Calculated properties

formula; space group; system; theory; elastic strain energy [meV per atom]; applied uniaxial stress (σ > 0 for tension) [GPa]
tetragonal OsTcO₆; P4/mmm; [001] axis strained uniaxially by +1.5%; PET-OMAD-S (machine-learned potential); 4.840; 7.857